At the r2SCAN level, AuHf3N2 (space group P6_3/mmc) shows an absorption cross section per unit volume of a small sphere in water from 400 to 700 nm of 22 μm²/μm³ and an absorption cross section per unit volume of a small sphere in water from 700 to 1350 nm of 4.7 μm²/μm³.

At the r2SCAN level, Hf3ZnIn2 (space group P4/mmm) shows a closest Hf–Zn contact distance of 2.87 Å, a nearest-neighbour Hf–Hf distance of 3.08 Å and a nearest-neighbour In–In distance of 3.08 Å.

According to r2SCAN+rVV10, C10H22Cl4N2Pt (space group P2_1/c) has an electron density-of-states effective mass of 6.3 m0, an effective density of states in the conduction band at 300 K of 4e+20 cm^-3, an energy separation to the next conduction band of 0.02 eV, a DOS effective mass m*_DOS (holes) of 18 m0, a valence band effective density of states N_v at 300 K of 1.8e+21 cm^-3 and a valence-band separation E_v1 − E_v2 of 0.00 eV.

At the r2SCAN level, Mg5Ag6Zn (space group Immm) shows an ε′(633 nm) of -6.4 and an absorptive part ε_2 of the complex permittivity for 633 nm light of 15.

At the r2SCAN level, SrCu4Al8 (space group I4/mmm) shows a shear elastic modulus of 72.6 GPa, a Young's modulus of 176 GPa, a Poisson ratio of 0.21, a ρ_calc of 4.59 g/cm3, an inverse volume compressibility of 100 GPa and a Ranganathan–Ostoja-Starzewski anisotropy index of 0.01.

According to r2SCAN, Nb4InGeC2 (space group P-6m2) has an interband imaginary permittivity ε″ at 3 eV of 17 and an interband imaginary permittivity ε″ at 5 eV of 13.

At the r2SCAN level, Ti3Ta2B6 (space group Cmmm) shows an interband imaginary permittivity ε″ at 0.5 eV of 38, an interband imaginary permittivity ε″ at 0.75 eV of 30, an interband imaginary permittivity ε″ at 1 eV of 24, an interband imaginary permittivity ε″ at 1.25 eV of 22, an interband imaginary permittivity ε″ at 1.5 eV of 21 and an interband imaginary permittivity ε″ at 2 eV of 21.

At the r2SCAN+U level, Mn5Si2O10 (space group P2_1/c) shows a Mn 3d orbital occupancy per atom of 5.1, a barycentre of the filled part of the Mn 3d band referenced to the valence band edge E_v of -2.83 eV, a Si 3p orbital occupancy per atom of 0.9, a barycentre of the filled part of the Si 3p band referenced to the valence band edge E_v of -5.73 eV, an O 2p orbital occupancy per atom of 5.2 and a barycentre of the filled part of the O 2p band referenced to the valence band edge E_v of -4.08 eV.

According to r2SCAN, Y3AuO (space group Cmcm) has an ε′(633 nm) of -2.8 and an absorptive part ε_2 of the complex permittivity for 633 nm light of 14.

According to r2SCAN+rVV10, AgCm2Cl8 (space group C2/m) has an E_form of -2.04 eV per atom.

According to r2SCAN, SrAg5F8 (space group I-4m2) has a m* of holes parallel to the (001) plane of 4.2 m0.

According to r2SCAN, Sr4Nb2O9 (space group P-1) has a hole effective mass at 3° from the normal to the ac plane of 9.4 m0 and an effective mass of holes at 3° to the a-axis of 22 m0.

At the r2SCAN level, Ag2Sb (space group C2/m) shows an atomic volume of 20.6 Å³ per atom.

At the r2SCAN level, WRh5 (space group Cmmm) shows a reflectivity at 450 nm of 70 %, a reflectivity at 550 nm of 72 %, a reflectivity at 633 nm of 72 % and a reflectivity at 650 nm of 72 %.

At the r2SCAN level, Ti3RhGe2 (space group Immm) shows a plasma energy of 3.28 eV, a root-mean-square Fermi velocity of 2.88 ×10⁵ m/s, a ρ_0 × λ of 13.9 ×10⁻¹⁶ Ω m², a minimum plasma energy ħω_p of 2.64 eV, an ω_p,max of 3.97 eV and a resistivity × MFP along the best axis of 9.82 ×10⁻¹⁶ Ω m².

According to r2SCAN + SOC, Cr5Si3B (space group P6_3/mcm) has a magnetocrystalline anisotropy K of 0.66 MJ/m³, a magnetocrystalline anisotropy energy of 0.082 meV per magnetic atom, a μ₀H_a of 2.7 T, a κ (magnetic hardness) of 1.47, a BH_max limit of 76 kJ/m³ and a total spin magnetisation (μ₀M_spin) of 0.62 T.

At the r2SCAN level, La2RuIr3P4 (space group P-4m2) (remark: metallic, and in good metals electrons carry most of the heat) shows a bulk/shear modulus ratio of 1.92, a speed of longitudinal sound waves of 5.37 km/s, a transverse speed of sound of 2.98 km/s, a mean sound velocity v_m of 3.32 km/s, a θ_Debye of 384 K and a minimum lattice contribution to the thermal conductivity of 0.95 W/mK.

According to r2SCAN, ScMgCu4In2 (space group P4/mmm) has a principal EFG component V_zz at the Sc site of -0.41 ×10²¹ V/m², an EFG asymmetry (Sc) of 0.00, an abs(C_Q) for Sc of 2.17 MHz, a Sc NQR frequency ν_NQR (highest line) of 0.465 MHz, a principal EFG component V_zz at the Mg site of 0.17 ×10²¹ V/m² and an EFG asymmetry (Mg) of 0.00.

At the r2SCAN+U level, K3Ta2MoO9 (space group C2/m) shows a magnetic moment of 0.00 Bohr magnetons per atom.

According to r2SCAN+rVV10, C16H13N3 (space group P-1) has a ⟨q_Bader⟩(C) of 0.18 e, a ⟨q_Bader⟩(H) of 0.07 e and a ⟨q_Bader⟩(N) of -1.30 e.

According to r2SCAN+rVV10 shifted to the HSE06 gap, La3AlVSe7 (space group P6_3) has an index of refraction at 589 nm for light polarized perpendicular to the c-axis of 2.76 and a refractive index for 589 nm light polarised parallel to the c-axis of 2.77.

At the r2SCAN level, HoIr3B2 (space group P6/mmm) shows an atomic volume of 13.3 Å³ per atom.

According to r2SCAN, YMgSn2 (space group I-42m) has a single-crystal elastic constant C11 of 115 GPa, a single-crystal elastic constant C12 of 37.6 GPa, a single-crystal elastic constant C13 of 39.1 GPa, a single-crystal elastic constant C33 of 106 GPa, a single-crystal elastic constant C44 of 51.9 GPa and a single-crystal elastic constant C66 of 35.4 GPa.

At the r2SCAN level, the Mössbauer hyperfine parameters of 119Sn in YCoSn2 (space group Immm) shows a mean isomer shift δ with respect to CaSnO3 or SnO2 of 1.86 mm/s.

According to r2SCAN, IrSi2 (space group Cmce) has a nearest-neighbour Si–Si distance of 2.34 Å and a closest Ir–Si contact distance of 2.45 Å.

At the r2SCAN level, Ag2Au4In3 (space group C2/m) shows a L* (CIELAB colour) of 90, an a* coordinate in CIELAB color space of -1, a CIE 1976 b* coordinate of 1 and a chroma (C*_ab) of 2.

According to r2SCAN, Mg5PdAu4 (space group P4/mmm) has a hyperbolic bandwidth of 0.00 eV and an average imaginary part of the interband relative permittivity (800–2500 nm) of 30.

According to r2SCAN+rVV10, Ho6CoTe2 (space group P-62m) has a principal EFG component V_zz at the Co site of 6.20 ×10²¹ V/m², an EFG asymmetry (Co) of 0.00, an abs(C_Q) for Co of 63.0 MHz, a Co NQR frequency ν_NQR (highest line) of 13.5 MHz, a principal EFG component V_zz at the Te site of -9.23 ×10²¹ V/m² and an EFG asymmetry (Te) of 0.00.

According to r2SCAN, ScMgPt2 (space group Cmmm) has a hyperbolic bandwidth of 0.00 eV and an average imaginary part of the interband relative permittivity (800–2500 nm) of 36.

According to r2SCAN, Ba2Ag4InGe3 (space group P-4m2) has an In 5p orbital occupancy per atom of 2.3, a centre of gravity of the occupied In 5p states with respect to the Fermi energy of -2.65 eV, a Ge 4s orbital occupancy per atom of 1.7, a centre of gravity of the occupied Ge 4s states with respect to the Fermi energy of -8.17 eV, a Ge 4p orbital occupancy per atom of 3.4 and a centre of gravity of the occupied Ge 4p states with respect to the Fermi energy of -2.19 eV.

According to r2SCAN, Ni5ZnS (space group P4/mmm) has a single-crystal elastic constant C11 of 285 GPa, a single-crystal elastic constant C12 of 161 GPa, a single-crystal elastic constant C13 of 139 GPa, a single-crystal elastic constant C33 of 288 GPa, a single-crystal elastic constant C44 of 89.6 GPa and a single-crystal elastic constant C66 of 117 GPa.

At the r2SCAN+rVV10 level, GdIrCl6 (space group C2) shows an electron effective mass at 6° from [101] of 1.3 m0, an electron effective mass along [010] of 6.0 m0 and an electron effective mass at 5° from [10−1] of 26 m0.